DFT results

amorphous In-Ga-Zn-O (In:Ga:Zn = 1:4:1), O atom (bonded to 3 Ga at 1.86 to 1.96 Å), sample 7, generated by quenching, no defect introduced / LAK on r2SCAN geometries (remark: such values missed their lab check; a learned potential made the glass) / ¹⁷O quadrupole coupling C_Q (eQV_zz/h) 6.24 MHz
amorphous In-Ga-Zn-O (In:Ga:Zn = 2:1:3), O atom (bonded to 2 In and 1 Zn; 2.99 Å from the defect) at an O vacancy holding one H (charge -1; as H on metal; the missing O was bonded to 3 In; nearest metals In at 2.1 Å, In at 2.6 Å, In at 2.6 Å, Ga at 2.6 Å and Ga at 3.1 Å) / DFT-r2SCAN (remark: such values missed their lab check; a learned potential made the glass; the structure isn't a minimum in HSE06; it may ionize in a larger cell; metals trap two of the electrons, and in HSE06 such forms are almost never as stable as charge +1) / ¹⁷O quadrupole coupling C_Q (eQV_zz/h) 5.15 MHz / electric field gradient asymmetry parameter 0.25
amorphous Ga-Zn-O with Ga:Zn = 5:1, O atom (bonded to 3 Ga; 2.66 Å from the defect) at an O vacancy with one H 2.1 Å away (charge -1; as H on metal; the missing O was bonded to 3 Ga; the metals nearest to the vacant site are Ga at 1.5 Å, Ga at 1.7 Å, Ga at 2.5 Å, Ga at 3.5 Å and Zn at 3.5 Å) / LAK on r2SCAN geometries (remark: such values missed their lab check; a learned potential made the glass; metals trap two of the electrons) / ¹⁷O quadrupole coupling C_Q (eQV_zz/h) 4.60 MHz
amorphous In-Zn-O with In:Zn = 2:1, O atom (bonded to 3 In; to 3 In and 1 Zn without the defect; 1.52 Å from the defect) at interstitial H (charge +1; as a hydroxyl; nearest metals In at 2.6 Å, In at 2.7 Å, In at 2.7 Å, Zn at 2.8 Å and In at 2.9 Å) / HSE06 on r2SCAN geometries (remark: such values missed their lab check; a learned potential made the glass; includes a lasting rearrangement of the glass) / ¹⁷O quadrupole coupling C_Q (eQV_zz/h) 3.05 MHz
amorphous In-Zn oxide (In:Zn = 1:2), O atom (bonded to 2 In and 2 Zn; 3.86 Å from the defect) at interstitial H (charge +1; as a hydroxyl; nearest metals Zn at 2.4 Å, Zn at 2.4 Å, Zn at 2.5 Å, Zn at 2.6 Å and In at 2.6 Å) / LAK on r2SCAN geometries (remark: such values missed their lab check; a learned potential made the glass) / ¹⁷O quadrupole coupling C_Q (eQV_zz/h) 2.24 MHz
amorphous Ga-Zn-O with Ga:Zn = 1:1, O atom (bonded to 1 Ga and 3 Zn; 2.49 Å from the defect) at an O vacancy holding one H (charge -1; as H on metal; the missing O was bonded to 2 Ga and 2 Zn; nearest metals Ga at 1.1 Å, Ga at 1.7 Å, Zn at 2.3 Å, Zn at 2.4 Å and Zn at 3.5 Å) / HSE06 on r2SCAN geometries (remark: such values missed their lab check; a learned potential made the glass; metals trap two of the electrons) / ¹⁷O quadrupole coupling C_Q (eQV_zz/h) -3.11 MHz
amorphous In-Ga-Zn-O (In:Ga:Zn = 1:2:1), O atom (bonded to 1 In and 2 Ga; 2.91 Å from the defect) at an O vacancy (charge 0; the missing O was bonded to 2 Ga and 1 Zn; nearest metals Ga at 1.6 Å, Ga at 1.9 Å, Zn at 2.6 Å, Ga at 3.0 Å and Ga at 3.1 Å) / LAK on r2SCAN geometries (remark: such values missed their lab check; a learned potential made the glass) / ¹⁷O quadrupole coupling C_Q (eQV_zz/h) 3.60 MHz
amorphous In-Ga-O with In:Ga = 1:5, O atom (bonded to 1 In and 2 Ga; 1.59 Å from the defect) at an O vacancy (charge +2; the missing O was bonded to 3 Ga; nearest metals Ga at 1.8 Å, Ga at 2.3 Å, Ga at 2.4 Å, Ga at 2.5 Å and In at 3.5 Å) / HSE06 on r2SCAN geometries (remark: such values missed their lab check; a learned potential made the glass) / ¹⁷O quadrupole coupling C_Q (eQV_zz/h) 4.77 MHz
amorphous In-Ga-O with In:Ga = 1:2, O atom (bonded to 1 In and 2 Ga at 1.83 to 2.07 Å), sample 7, generated by quenching, no defect introduced / LAK on r2SCAN geometries (remark: such values missed their lab check; a learned potential made the glass) / ¹⁷O quadrupole coupling C_Q (eQV_zz/h) 5.53 MHz
amorphous In-Ga-Zn-O (In:Ga:Zn = 2:1:1), O atom (bonded to 3 In and 1 Ga at 1.92 to 2.36 Å), sample 8, generated by quenching, no defect introduced / LAK on r2SCAN geometries (remark: such values missed their lab check; a learned potential made the glass; the sign means little, as η is near 1) / ¹⁷O quadrupole coupling C_Q (eQV_zz/h) -3.31 MHz
amorphous In-Ga-Zn-O (In:Ga:Zn = 2:3:1), O atom (bonded to 1 In and 2 Ga; 3.27 Å from the defect) at an O vacancy (charge 0; the missing O was bonded to 2 Ga and 1 Zn; nearest metals Ga at 0.9 Å, Ga at 2.0 Å, Zn at 2.2 Å, Zn at 2.9 Å and Ga at 3.2 Å) / DFT-r2SCAN (remark: such values missed their lab check; a learned potential made the glass; includes a lasting rearrangement of the glass) / ¹⁷O quadrupole coupling C_Q (eQV_zz/h) 4.72 MHz / electric field gradient asymmetry parameter 0.16
amorphous In-Zn-O with In:Zn = 1:3, O atom (neighbours Zn at 1.99 Å (which has 4 O), Zn at 2.00 Å (4 O), Zn at 2.06 Å (4 O), In at 2.20 Å (4 O); 2.74 Å from the defect) at an O vacancy (charge +2; the missing O was bonded to 1 In and 3 Zn; nearest metals Zn at 2.3 Å, Zn at 2.3 Å, Zn at 2.5 Å, In at 2.5 Å and Zn at 3.1 Å) / HSE06 on r2SCAN geometries (remark: such values missed their lab check; a learned potential made the glass; includes a lasting rearrangement of the glass) / ¹⁷O quadrupole coupling C_Q (eQV_zz/h) 4.20 MHz / electric field gradient asymmetry parameter 0.42
amorphous In-Ga-O with In:Ga = 3:1, O atom (bonded to 3 In and 1 Ga; 3.41 Å from the defect) at interstitial H (charge -1; as a hydroxyl; nearest metals In at 2.5 Å, In at 2.5 Å, In at 2.8 Å, In at 3.0 Å and In at 3.3 Å) / LAK on r2SCAN geometries (remark: such values missed their lab check; a learned potential made the glass; it may ionize in a larger cell; metals trap two of the electrons, and in HSE06 such forms are almost never as stable as charge +1; includes a lasting rearrangement of the glass) / ¹⁷O quadrupole coupling C_Q (eQV_zz/h) 2.27 MHz
amorphous In-Zn-O with In:Zn = 1:5, O atom (bonded to 4 Zn; 3.07 Å from the defect) at interstitial H (charge -1; as a hydroxyl; nearest metals Zn at 2.4 Å, Zn at 2.4 Å, Zn at 2.4 Å, Zn at 2.6 Å and Zn at 2.7 Å) / DFT-r2SCAN (remark: such values missed their lab check; a learned potential made the glass; metals trap two of the electrons, and in HSE06 such forms are almost never as stable as charge +1; includes a lasting rearrangement of the glass) / ¹⁷O quadrupole coupling C_Q (eQV_zz/h) 1.31 MHz / electric field gradient asymmetry parameter 0.64
amorphous In-Ga-Zn oxide (In:Ga:Zn = 5:1:6), O atom (bonded to 2 In and 2 Zn; 3.83 Å from the defect) at interstitial H (charge -1; as a hydroxyl; nearest metals Zn at 2.4 Å, Zn at 2.4 Å, In at 2.6 Å, In at 2.7 Å and Ga at 3.1 Å) / DFT-r2SCAN (remark: such values missed their lab check; a learned potential made the glass; it may ionize in a larger cell; metals trap two of the electrons, and in HSE06 such forms are almost never as stable as charge +1) / ¹⁷O quadrupole coupling C_Q (eQV_zz/h) -2.00 MHz / electric field gradient asymmetry parameter 0.53
amorphous In-Ga-Zn oxide (In:Ga:Zn = 3:1:1), O atom (bonded to 2 In and 1 Ga; 2.59 Å from the defect) at interstitial H (charge -1; as H on metal; nearest metals In at 1.8 Å, In at 2.3 Å, In at 2.7 Å, In at 3.0 Å and Ga at 3.2 Å) / DFT-r2SCAN (remark: such values missed their lab check; a learned potential made the glass; usually not the lowest form at this charge) / ¹⁷O quadrupole coupling C_Q (eQV_zz/h) 5.33 MHz / electric field gradient asymmetry parameter 0.46
amorphous In-Ga-O with In:Ga = 2:1, O atom (neighbours Ga at 1.86 Å (which has 4 O), In at 2.25 Å (5 O), In at 2.35 Å (6 O), In at 2.41 Å (6 O); 2.4 Å from the defect) at an O vacancy (charge 0; the missing O was bonded to 1 In and 2 Ga; nearest metals Ga at 1.7 Å, Ga at 2.0 Å, In at 2.4 Å, In at 2.9 Å and Ga at 3.7 Å) / HSE06 on r2SCAN geometries (remark: such values missed their lab check; a learned potential made the glass; it may ionize in a larger cell; the sign means little, as η is near 1) / ¹⁷O quadrupole coupling C_Q (eQV_zz/h) 3.58 MHz / electric field gradient asymmetry parameter 1
amorphous In-Ga-Zn-O (In:Ga:Zn = 3:2:1), O atom (bonded to 1 In and 2 Zn; 3.78 Å from the defect) at interstitial H (charge +1; as a hydroxyl; nearest metals Ga at 2.4 Å, Zn at 2.4 Å, Zn at 2.6 Å, In at 2.6 Å and In at 2.7 Å) / LAK on r2SCAN geometries (remark: such values missed their lab check; a learned potential made the glass) / ¹⁷O quadrupole coupling C_Q (eQV_zz/h) 6.09 MHz
amorphous In-Zn-O with In:Zn = 5:1, O atom (bonded to 4 In; 3.30 Å from the defect) at an O vacancy with one H 2.1 Å away (charge -1; as H on metal; the missing O was bonded to 3 In; the metals nearest to the vacant site are In at 1.7 Å, In at 1.8 Å, In at 2.2 Å, In at 3.6 Å and In at 3.9 Å) / LAK on r2SCAN geometries (remark: such values missed their lab check; a learned potential made the glass; the structure isn't a minimum in HSE06; metals trap two of the electrons, and in HSE06 such forms are almost never as stable as charge +1) / ¹⁷O quadrupole coupling C_Q (eQV_zz/h) 2.76 MHz
amorphous Ga-Zn-O with Ga:Zn = 1:2, O atom (bonded to 1 Ga and 3 Zn at 1.85 to 2.31 Å), sample 3, generated by quenching, no defect introduced / LAK on r2SCAN geometries (remark: such values missed their lab check; a learned potential made the glass) / ¹⁷O quadrupole coupling C_Q (eQV_zz/h) -3.43 MHz
amorphous In-Ga-Zn oxide (In:Ga:Zn = 2:1:2), O atom (bonded to 2 In and 1 Zn; 1.86 Å from the defect) at interstitial H (charge +1; as a hydroxyl; nearest metals In at 2.5 Å, In at 2.5 Å, In at 2.7 Å, Zn at 3.0 Å and In at 3.3 Å) / HSE06 on r2SCAN geometries (remark: such values missed their lab check; a learned potential made the glass) / ¹⁷O quadrupole coupling C_Q (eQV_zz/h) 4.34 MHz
amorphous Ga-Zn-O with Ga:Zn = 2:1, O atom (bonded to 2 Ga and 1 Zn; 3.71 Å from the defect) at interstitial H (charge -1; as a hydroxyl; nearest metals Zn at 2.3 Å, Ga at 2.4 Å, Ga at 2.5 Å, Zn at 2.6 Å and Ga at 3.3 Å) / HSE06 on r2SCAN geometries (remark: such values missed their lab check; a learned potential made the glass; it may ionize in a larger cell; metals trap two of the electrons) / ¹⁷O quadrupole coupling C_Q (eQV_zz/h) 4.12 MHz
amorphous In-Ga-Zn-O (In:Ga:Zn = 3:1:2), O atom (bonded to 1 In, 1 Ga and 2 Zn; 2.88 Å from the defect) at an O vacancy holding two H (charge 0; as two H on metals; the missing O was bonded to 1 In and 2 Zn; nearest metals Zn at 2.0 Å, In at 2.0 Å, Zn at 2.3 Å, In at 3.2 Å and Ga at 3.5 Å) / HSE06 on r2SCAN geometries (remark: such values missed their lab check; a learned potential made the glass) / ¹⁷O quadrupole coupling C_Q (eQV_zz/h) 2.30 MHz
amorphous In-Ga-Zn oxide (In:Ga:Zn = 1:3:6), O atom (bonded to 1 In, 1 Ga and 2 Zn at 1.90 to 2.24 Å), defect-free, quenched sample 8 / LAK on r2SCAN geometries (remark: such values missed their lab check; a learned potential made the glass; the sign means little, as η is near 1) / ¹⁷O quadrupole coupling C_Q (eQV_zz/h) 4.24 MHz
amorphous In-Ga-Zn-O (In:Ga:Zn = 4:1:1), O atom (bonded to 2 In and 1 Zn; 2.66 Å from the defect) at an O vacancy (charge 0; the missing O was bonded to 4 In; nearest metals In at 1.8 Å, In at 2.1 Å, In at 2.2 Å, In at 2.8 Å and In at 3.5 Å) / LAK on r2SCAN geometries (remark: such values missed their lab check; a learned potential made the glass; includes a lasting rearrangement of the glass) / ¹⁷O quadrupole coupling C_Q (eQV_zz/h) -2.55 MHz
amorphous Ga-Zn-O with Ga:Zn = 1:5, O atom (neighbours Zn at 1.93 Å (which has 4 O), Zn at 1.93 Å (4 O), Zn at 1.93 Å (4 O); 3.76 Å from the defect) at an O vacancy holding one H (charge +1; as H on metal; the missing O was bonded to 1 Ga and 2 Zn; nearest metals Ga at 1.7 Å, Zn at 1.9 Å, Zn at 2.1 Å, Ga at 3.2 Å and Zn at 3.2 Å) / DFT-r2SCAN (remark: such values missed their lab check; a learned potential made the glass) / ¹⁷O quadrupole coupling C_Q (eQV_zz/h) 5.11 MHz / electric field gradient asymmetry parameter 0.62
amorphous In-Ga-O with In:Ga = 1:1, O atom (bonded to 2 In and 1 Ga at 1.84 to 2.12 Å), sample 6, generated by quenching, no defect introduced / r2SCAN with semicore states (remark: such values missed their lab check; a learned potential made the glass) / ¹⁷O quadrupole coupling C_Q (eQV_zz/h) 5.20 MHz